First-principles data

When an arsenic vacancy adjacent to a hydrogen interstitial defect (V_As–H_i) in zinc-blende GaAs (charge +1, spin 1/2, about Cs symmetry, nucleus: As with 4 Ga at 2.44 to 2.46 Å, 2.46 Å from the atom with the most spin) is calculated with r²SCAN on HSE06 geometries (remark: this charge is never the stable one; the isotropic part lacks core polarization; in a test radical the isotropic part was over 25% off the all-electron value), the ⁷⁵As isotropic hyperfine coupling constant a_iso is 120 MHz and the b(⁷⁵As) (anisotropic hf term, A∥ = a + 2b) is 22.9 MHz.